Computed values

the dissociation of adsorbed RuO(OH) into adsorbed RuO2 and H on Ru(10-15) was studied in r2SCAN+rVV10//rev-vdW-DF2 (remark: this method puts whole depositions too far uphill), where its energy change of the surface reaction, each species adsorbed on its own equals -0.28 eV.